DFT results

We ran r2SCAN+rVV10 on the germanium (111) surface, fully hydrogen-terminated with one H per top Ge atom, after adsorbing 6.4 H per nm² (1.25 nm^2 surface supercell) (remark: a rebuilt layer, which a real surface needn't reach; this method missed its lab check on level shifts) and found that its shift of the vacuum level from the unmodified surface (against the potential deep in the slab) is 0.00 eV.
When an O atom (of a hydroxyl; neighbours Ga at 1.99 Å (which has 5 O), Ga at 2.01 Å (6 O), In at 2.31 Å (6 O); H at 1.022 Å; 1.02 Å from the defect) at interstitial H (charge +1; as a hydroxyl; nearest metals Ga at 2.4 Å, Ga at 2.4 Å, Ga at 2.4 Å, In at 2.8 Å and In at 2.9 Å) in a-InGaO (In:Ga = 2:1) (spectral broadening 1 eV, measured ZnO peak used as the energy calibration standard) is calculated with r2SCAN with half a core hole (remark: such values missed their lab check; a learned potential made the glass), the onset of the O K-edge absorption (where the cross-section reaches 0.25 Mb) is 533.47 eV, the centroid of the O K-edge absorption (over 528 to 548 eV) is 540.77 eV, the peak energy of the O K-edge absorption (1st of 2 peaks) is 536.1 eV and the peak energy of the O K-edge absorption (2nd of 2 peaks) is 542.0 eV.
When a Ga atom (bonded to 6 O; 3.15 Å from the defect) at interstitial H (charge -1; as H on metal; nearest metals In at 1.7 Å, In at 2.3 Å, Ga at 3.0 Å, In at 3.1 Å and Ga at 3.1 Å) in a-InGaO (In:Ga = 1:2) is calculated with DFT-r2SCAN (remark: such values missed their lab check; a learned potential made the glass; usually not the lowest form at this charge), the quadrupole coupling C_Q of ⁷¹Ga is 23.3 MHz and the field-gradient asymmetry η is 0.55.
We ran BEEF-vdW on rev-vdW-DF2 geometries on an ordered monolayer of the sulfonic acid C18H38O3S (R-SO3H → RSO3* + H*, R = octadecyl, H* on a surface anion) on bare AlN(10-10) (2.59 molecules per nm², 2 per cell) (remark: not checked against measurements) and found that its reaction energy per molecule (from the uncoated surface and the gas, negative if favourable) is -5.89 eV.
We ran rev-vdW-DF2//r2SCAN+rVV10 on the reaction YI2* + F* + SiI4(g) → YI3* + SiFI3(g) at a top Y atom (originally bonded to 3 O and 3 F) on fluorinated (111) facet of bixbyite Y2O3 carrying 3.1 F per square nanometre (1.94 nm^2 surface supercell) (remark: not checked against measurements; a state may be metastable) and found that its reaction energy of the ligand's uptake is -0.07 eV.
We ran ωB97M-V/C-PCM//B3LYP-D4 on the aqueous cleavage of the Si-N bond of Si(NH2)2-NH in the ring Si(NH2)2NH(SiH2NH) (a cluster model of silicon nitride) by water (helped by H3PO4) (3 further explicit waters, etchant at 1 mol/L, associative path) (remark: this method missed its lab check) and found that its Gibbs energy of the reactant complex relative to the separated reactants (25 °C) is 5.8 kJ/mol, its Gibbs energy of the first transition state relative to the separated reactants (Si-O forms, 25 °C) is 17.4 kJ/mol, its Gibbs energy of the first intermediate relative to the separated reactants (adduct, 25 °C) is 18.2 kJ/mol, its Gibbs energy of the second intermediate relative to the separated reactants (adduct, 25 °C) is -17.1 kJ/mol and its Gibbs energy of the third transition state relative to the separated reactants (H transfer, 25 °C) is -13.1 kJ/mol.
We ran optB88-vdW//rev-vdW-DF2 on the reaction Ru(Me-amd)2* → Ru(CH3NC(CH3)NCH2)(Me-amd)* + H* on Ru(10-15) (Me-amd: N,N'-dimethylacetamidinate) (remark: this method puts whole depositions too far uphill) and found that its reaction energy (each species adsorbed separately) is -0.14 eV.
When the etch step (*O)3SiF + HF(g) + H2O(g) → (*O)2SiF2 + *OH + H2O(g) (HF breaking the Si-O back bond, with H2O as the proton's relay; biaxially strained by -2%) on (101)-oriented α-cristobalite SiO2 with 4.9 single surface silanol groups per square nanometer (supercell cross-section 1.57 nm²) is calculated with HSE06-D3(BJ)//r2SCAN+rVV10 with a ωB97M-V cluster correction (remark: not checked against measurements), the co-adsorption energy of both molecules before reaction (negative if bound) is -1.19 eV, the reaction energy (from the separated reactants to the separated products) is 0.29 eV and the reaction energy (from the separated reactants to the adsorbed products, before desorption) is -0.40 eV.
When tantalum diffusing by the vacancy mechanism in dipalladium silicide [P-62m] (occupying the Pd lattice site, associated with a missing Pd atom) is calculated with PBEsol on r2SCAN geometries (remark: the same calculation in r2SCAN missed its lab check), the activation energy of diffusion at a fixed vacancy concentration is 1.62 eV.
We ran PBE0-D3(BJ)//ωB97X-D3(BJ) on SiBr4 + SiH2Cl2 → SiHBr3 + SiHBrCl2 (gas-phase ligand exchange) (remark: not checked against measurements) and found that its reaction enthalpy at 298 K is -7.9 kJ/mol.
When the band of the antisymmetric C-H stretch of CH3 bonded to three Mo (one mode per cell) at the reacting site after the step Pt(MeCp)Me3 → Pt(MeCp)Me2* + Me* on uncovered (110) face of molybdenum (supercell cross-section 1.1 nm²) is calculated with r2SCAN+rVV10 (remark: such values missed their lab check in r2SCAN+rVV10; other bonds also changed, which the equation doesn't show; the product may have lower forms), the harmonic wavenumber is 2706 cm-1, the anharmonic wavenumber (Morse estimate) is 2557 cm-1 and the harmonic wavenumber with D in place of H is 1992 cm-1.
When the gas-phase ligand exchange Al(CH3CH(CH3)O)(CH3)2 + Zn(C2H5)2 → Al(CH3CH(CH3)O)(C2H5)(CH3) + Zn(C2H5)(CH3) is calculated with ωB97X-D3(BJ), the reaction entropy at 298 K and 1 bar is -7.4 J/(mol K).
We ran r2SCAN molecular dynamics on the recoil ejection of CuCl from the surface of (110) surface of copper, initially bare, with 8.4 chlorine atoms added per square nanometer (kick along the outward normal to the entire CuCl group with the ligands it shares with neighbours, 7 Cu–Cu, 1 Cu–Cl and 2 Cl–Cu surface bonds, Cu 1.82 Å beneath the top atom, cell area 0.72 nm², 0 K) (remark: not checked against measurements) and found that its outward kinetic energy left to the CuCl once it has escaped (estimated after a recoil of 5.587 eV) is 0.63 eV and its outward kinetic energy left to the CuCl once it has escaped (estimated after a recoil of 5.894 eV) is 1.26 eV.
We ran DFT-r2SCAN on Cl migration by the interstitial mechanism in Ti5Si3 [P63/mcm] (at the highest saddle for diffusion in three dimensions, Cl next to 6 Ti and 2 Si, host Si displaced off the lattice sites) and found that its shortest Cl-Ti distance is 2.26 Å, its shortest Cl-Si distance is 2.39 Å, its distance of Cl from the nearest ideal Si site (a vacated one) is 0.89 Å and its length of Cl's hop is 3.68 Å.
We ran DFT-PBEsol on TiO2 (anatase, 32 f.u.) with 2 of the Ti sites occupied by Al and 1 of the O sites vacant (minimum-energy configuration among those examined, no residual stress, sp. gr. C2/m, anatase parent-cell axes (a ≤ b)) (remark: not checked against measurements) and found that its lattice constant a is 3.747 Å, its lattice constant b is 3.794 Å, its lattice constant c is 9.576 Å, its volume per formula unit is 34.03 Å³ and its largest deviation of a cell angle from 90° is 0.2 degrees.
When Ga on Al's site next to a vacancy of O in alpha-Al2O3 [R-3c] (net spin 0 μB at charge +2 and 1 μB at charge +1, in a metastable form at charge +2) is calculated with DFT-r2SCAN (remark: one charge is never the lowest (negative U)), the mass-weighted displacement ΔQ between the charge states (+2/+1) is 2.79 amu^½ Å and the largest displacement of an atom between the charge states (+2/+1) is 0.29 Å.
When an O atom (bonded to 1 In and 2 Ga at 1.79 to 2.22 Å) in non-crystalline In–Ga–Zn oxide with [In]:[Ga]:[Zn] = 1:3:2 (pristine, quenched model 8) is calculated with LAK on r2SCAN geometries (remark: such values missed their lab check; a learned potential made the glass), the quadrupole coupling C_Q of ¹⁷O is 5.01 MHz.
When B on C's site next to interstitial H in C [Fd-3m] (net spin 0 μB at charge 0 and 1 μB at charge -1) is calculated with DFT-HSE06 (remark: the pair isn't bound at some charges; such energies were too low in their lab check), the vertical photoionization energy (electron release from charge -1) is 2.69 eV and the vertical emission energy if radiative (hole capture at charge -1) is 2.61 eV.
We ran PBEsol ΔSCF on r2SCAN geometries on Al on Ti's site next to F on O's site in rutile TiO2 [P42/mnm] (charge 0, atom: Al with 5 O at 1.87 to 1.94 Å and 1 F at 1.91 Å, part of the defect) (remark: such values missed their lab check, which had only other elements) and found that its core-level Al 2p binding-energy shift (relative to Al on Ti's site at charge -1) is 0.21 eV.
When copper substituting for zinc neighboring hydrogen at an interstitial site (Cu(Zn)–H(i)) in wurtzite zinc monoxide (spin state with total moment 1 μB for defect charge +1 and 0 μB for defect charge 0) is calculated with DFT-r2SCAN (remark: such values missed their lab check), the relaxation energy (charge +1, from the geometry of charge 0) is 0.78 eV, the Huang Rhys factor (charge +1, from the geometry of charge 0) is 23, the effective phonon energy (charge +1, along the +1/0 configuration coordinate) is 29 meV, the relaxation energy (charge 0, from the geometry of charge +1) is 0.65 eV, the Huang Rhys factor (charge 0, from the geometry of charge +1) is 26 and the effective phonon energy (charge 0, along the +1/0 configuration coordinate) is 19 meV.
When a short-circuited Ru(0001)/Hf0.5Zr0.5O2(111)/Ru(0001) capacitor with a polar Pca2_1 film (6 cation planes thick, ordered alloy, hcp Ru strained to fit the film, abrupt single-domain model, polarization counted from cubic fluorite, with Hf in place of all the outermost cations at its top interface, polarized toward the top interface, planes counted from the interface that the polarization points away from) is calculated with r2SCAN+rVV10 (remark: not checked against measurements), the density of states at the Fermi level in cation plane 1 is 0.093 per eV per cation, the density of states at the Fermi level in cation plane 2 is 0.0054 per eV per cation, the density of states at the Fermi level in cation plane 3 is 0.00026 per eV per cation, the density of states at the Fermi level in cation plane 4 is 0.00031 per eV per cation, the density of states at the Fermi level in cation plane 5 is 0.0057 per eV per cation and the density of states at the Fermi level in cation plane 6 is 0.13 per eV per cation.
We ran DFT-r2SCAN on an O atom (bonded to 2 Ga; to 3 Ga without the defect; 2.31 Å from the defect) at an O vacancy (charge +2; the missing O was bonded to 3 Ga; nearest metals Ga at 1.6 Å, Ga at 2.4 Å, Ga at 3.1 Å, In at 3.3 Å and Ga at 3.6 Å) in a-InGaO (In:Ga = 1:5) (remark: not checked against measurements; a learned potential made the glass; includes a lasting rearrangement of the glass; without the cell's charged background, about 0.2 eV higher per unit of positive charge; with the core hole its sign may differ) and found that its initial-state O 1s binding-energy shift (relative to its element's mean in the defect-free film) is -0.62 eV and its initial-state O 1s binding-energy shift (relative to the same atom without the defect) is -0.44 eV.
We ran r2SCAN+rVV10 on interstitial hydrogen near the interface between amorphous HfO2 and monolayer WSe2 (interface 2, 0.4 Å deep in monolayer WSe2, binds 1 O when in charge state +1 and 2 Hf when in charge state -1) (remark: one site in one model; one charge is only metastable; its depth differs with its charge; the same calculation in HSE06 missed its lab check) and found that its transition level above valence band of monolayer WSe2 (+1/-1) is 1.54 eV and its transition level above valence band of monolayer WSe2 (0/-1) is -0.05 eV.
We ran HSE06 on r2SCAN geometries on an H atom (neighbours Ga at 1.52 Å (which has 3 O), In at 2.10 Å (4 O); nearest O at 2.52 and 2.52 Å) at an O vacancy holding one H (charge -1; as H on metal; the missing O was bonded to 1 In and 2 Ga; nearest metals In at 1.7 Å, Ga at 1.9 Å, Ga at 1.9 Å, Ga at 3.2 Å and Ga at 3.6 Å) in amorphous In-Ga-Zn oxide (In:Ga:Zn = 1:4:1) (remark: such values missed their lab check, which had only other elements; a learned potential made the glass; metals trap two of the electrons, and in HSE06 such forms are almost never as stable as charge +1) and found that its quadrupole coupling C_Q of ²H is 0.098 MHz and its field-gradient asymmetry η is 0.13.
We ran RPBE on rescaled r2SCAN geometries on an unsupported (001) film with a thickness of 1.07 nm, made of titanium disilicide [Fddd] (a < b < c, 5 atomic layers thick, ordered Cl adlayer on the top surface at 5.1 atoms/nm²) (remark: not checked against measurements) and found that its adsorption energy per Cl atom (against ½ Cl2, negative if bound, without zero-point energy) is -2.36 eV.
We ran rev-vdW-DF2 on an ordered monolayer of the sulfonic acid C10H5F17O3S (R-SO3H → RSO3* + ½ H2, R = 1H,1H,2H,2H-perfluorodecyl) on pristine RuAl(110) (Γ = 2.66 molecules nm⁻², 1/cell) (remark: not checked against measurements; r2SCAN+rVV10's magnetism here may be an artefact) and found that its reaction energy per molecule (from the uncoated surface and the gas, negative if favourable) is -2.31 eV, its reaction energy per area (from the uncoated surface and the gas, negative if favourable) is -6.1 eV/nm² and its work function of the uncoated surface is 4.94 eV.
We ran PBE0-D3(BJ)//ωB97X-D3(BJ) on the gas-phase ligand exchange Al(CH3CH(CH3)O)(CH3)2 + GeH4 → AlH(CH3CH(CH3)O)(CH3) + GeH3CH3 (remark: not checked against measurements) and found that its activation enthalpy at 298 K (from separated reactants, singlet path) is 113.4 kJ/mol.
We ran r2SCAN on HSE06 geometries on silicon substituting for hafnium neighboring tantalum substituting for hafnium (Si(Hf)–Ta(Hf)) in hafnium zirconate [Pc] (polar orthorhombic phase, Hf and Zr in alternate (001) planes, charge 0, spin 1/2, about C1 symmetry, nucleus: O with 1 Ta at 1.95 Å and 2 Zr at 2.03 to 2.11 Å, 1.95 Å from the atom with the most spin) (remark: this charge is never the stable one; in a test radical the isotropic part was over 25% off the all-electron value) and found that its isotropic ¹⁷O hyperfine coupling a is 1.41 MHz and its axial ¹⁷O hyperfine coupling b (A∥ = a + 2b) is -1.79 MHz.
We ran HSE06 on r2SCAN+rVV10 geometries on Zn+W co-substituted ZrO2 with the tetragonal P42/nmc structure (cation-site fractions: 3.12% Zn, 3.12% W) (0 GPa, Zr30ZnWO64 quasirandom supercell, single configuration) (remark: not checked against measurements) and found that its calculated band gap (counting any defect levels) is 4.48 eV.
When the reaction Al-O + H2 → Al-H + H-O of one molecule with one Al-O bond in amorphous LaAlO3 (at one 1.78 Å bond picked as typical, with the attacked Al bonded to 4 O, and the leaving O to 2 Al and 1 La at angles of 114° and 122° to the bond, with the molecule beside it, before it reacts) is calculated with r2SCAN+rVV10 (remark: a learned potential made the glass), the distance from the attacked Al to the leaving O is 1.78 Å, the distance from the attacked Al to the molecule's attacking H is 3.49 Å, the distance from the molecule's attacking H to the transferred H is 0.75 Å and the distance from the leaving O to the transferred H is 2.30 Å.
We ran HSE06 ΔSCF on r2SCAN+rVV10 geometries on a Cl atom (in ClF2; bonded to 2 F, and to O of the surface) of reacted ClF3 (split into ClF2 (on O) and F (on Hf)) on surface-fluorinated monoclinic HfO2(001) bearing 7.6 bridging fluorine atoms per square nanometer (coverage = 0.95/nm2) (remark: not checked against measurements; one of several forms of this termination; the surface is metastable, as it has a lower form; other products may be lower; less sure, as electrons probably drifted into a level that the hole pulls down) and found that its core-level Cl 2p3/2 binding-energy shift (relative to Cl bonded to 3 F in gaseous ClF3) is -2.40 eV.
We ran DFT-r2SCAN on silicon substituting for zirconium (Si(Zr)) in monoclinic zirconium oxide (charge -1, C1 symmetry, local vibrational mode: the highest of 2, mainly a stretch of O-Si) (remark: its lab check passed, but had no case like this) and found that its isotope shift of the harmonic wavenumber (³⁰Si in place of ²⁸Si at the defect's Si) is -4.7 cm-1 and its isotope shift of the harmonic wavenumber (¹⁸O in place of ¹⁶O at an O 1.66 Å from the defect's Si) is -32.6 cm-1.